Simulation summary

formula; symmetry; system; method; remark; result
hexagonal Hf4Au3Na5O12; P-62m; -; DFT (r2SCAN); -; K_0 86 GPa
tetragonal Si39C41; I-4m2; -; hybrid DFT (HSE06); -; calculated band gap 1.17 eV
tetragonal PdNi4TaTe2; I4/mmm; -; DFT (r2SCAN); -; V/N 17.8 Å^3/atom
Ta4Pd2C3; P-3m1; (0001) surface; RPBE; -; *CO adsorption energy ΔE from RPBE -0.75 eV
monoclinic Hf2S3; C2/m; -; DFT (r2SCAN); -; calculated band gap 0.00 eV
(021) monoclinic W2LaBaON5 surface; Cm; -; DFT (r2SCAN); may be polar; specific surface energy 1.50 J/m²
AgHf8C4Br8; P-3m1; (0001) surface; the study of adsorption in HSE06 (starting from r2SCAN's structures); -; "E_ad of H using HSE06 -0.50 eV; HSE06 adsorption energy of OH 0.06 eV; HSE06 adsorption energy of H relative to that of OH -0.56 eV"
tetragonal RuCa2N2; I4/mmm; -; hybrid DFT (HSE06); -; calculated band gap 0.00 eV
orthorhombic AlMgGdO4; Pmc21; -; DFT (r2SCAN); -; heat of formation -3.27 eV/atom
cubic Al3Ge2; P4132; -; DFT (r2SCAN); -; V/N 18.2 Å^3/atom
rhombohedral Ti3Cu3O8; R-3m; -; DFT (r2SCAN); -; "shear modulus of elasticity 37 GPa; E 102 GPa"
AlB2-type MgB2; P6/mmm; dilute Nb solute; DFT (r2SCAN); -; "ΔH_sol(Nb on Mg site) -2.12 eV; enthalpy of solution of Nb substituting for Mg at the solubility limit 0.22 eV; misfit volume of substitutional niobium on the magnesium sublattice -1.6 Å3; E_b(Nb_Mg–vacancy) -0.27 eV"